DFT results

compound & space group & method & average Na-site bond length (12 nearest neighbors) [angstrom] \\
\hline
monoclinic RbNaAu₆S₄ & Cm & PBE & 3.508 \\